Simulation summary

Formula & Case & Functional & Remark & Result \\
\hline
clean (110) facet of Mo & reaction AcOH → C2H3O2* + H* (by C-H scission; AcOH = acetic acid), 1.12 nm² of surface per supercell & rev-vdW-DF2//r²SCAN+rVV10 & not checked against measurements & reaction energy (from the separated reactants to the adsorbed products, with the surface annealed) -1.89 eV \\
BHOC(CH$_{3}$)(CHC(CH$_{3}$)(O))* → BH* + acac* on Ru(10$\bar{1}$5) & acac: acetylacetonate & rev-vdW-DF2 & not checked against measurements & reaction energy (each species adsorbed separately) -0.12 eV \\